First-principles data

VB3 [R-3m] by PET-MAD-S 1.6 (machine-learned potential) => polycrystalline shear modulus in the Voigt-Reuss-Hill approximation 196.7 GPa, aggregate Young's modulus Y (VRH) 466.2 GPa, elastic tensor component C11 528.3 GPa, elastic tensor component C12 97.95 GPa, elastic tensor component C13 86.79 GPa, elastic tensor component C33 626.5 GPa
Li2MgCoN2 [R3m] by PET-OMat-S (machine-learned potential) (remark: not the ground state; without LO-TO splitting) => top zone-centre optical mode 572 cm⁻¹